According to LAK on r²SCAN geometries, an H on metal at an O vacancy holding one H (charge +1) in amorphous oxide of Ga and Zn in the atomic ratio 5:1 (remark: such values missed their lab check, which had only other elements; a learned potential made the glass; some sites include a lasting rearrangement of the glass) has a size of the quadrupole coupling C_Q of ²H (mean over the 3 sites where it's bonded to 1 Ga and 1 Zn) of 0.085 MHz.

At the HSE06 on r²SCAN geometries level, an H on metal at an O vacancy holding one H (charge -1; with two electrons trapped on metals) in amorphous multicomponent oxide with In, Ga and Zn cations in a mole ratio of 1:3:6 (remark: such values missed their lab check, which had only other elements; a learned potential made the glass; some sites may ionize in a larger cell; some sites aren't minima in HSE06; some sites include a lasting rearrangement of the glass; most sites are probably less stable than at charge +1) shows a size of the quadrupole coupling C_Q of ²H (mean over the 6 sites where it's bonded to 1 In and 1 Zn) of 0.067 MHz and a size of the quadrupole coupling C_Q of ²H (mean over the 11 sites where it's bonded to 2 Zn) of 0.063 MHz.

According to LAK on r²SCAN geometries, an H on metal at interstitial H (charge -1) in amorphous In2O3 (remark: such values missed their lab check, which had only other elements; a learned potential made the glass; some sites aren't minima in HSE06; some sites include a lasting rearrangement of the glass; most sites probably have a lower form) has a size of the quadrupole coupling C_Q of ²H (mean over 28 sites) of 0.051 MHz, a size of the quadrupole coupling C_Q of ²H (lowest of 28 sites) of 0.020 MHz, a size of the quadrupole coupling C_Q of ²H (highest of 28 sites) of 0.087 MHz, a scatter (1σ) of the size of the quadrupole coupling C_Q of ²H (over 28 sites) of 0.017 MHz, a size of the quadrupole coupling C_Q of ²H (mean over the 3 sites where it's bonded to 1 In) of 0.047 MHz and a size of the quadrupole coupling C_Q of ²H (mean over the 22 sites where it's bonded to 2 In) of 0.054 MHz.

At the r2SCAN meta-GGA level, an H on metal at an O vacancy holding two H (charge 0) in amorphous oxide of In and Zn in the atomic ratio 1:1 (remark: such values missed their lab check, which had only other elements; a learned potential made the glass; some sites aren't minima in HSE06; some sites include a lasting rearrangement of the glass) shows a size of the quadrupole coupling C_Q of ²H (mean over the 3 sites where it's bonded to 1 In and 1 Zn) of 0.066 MHz.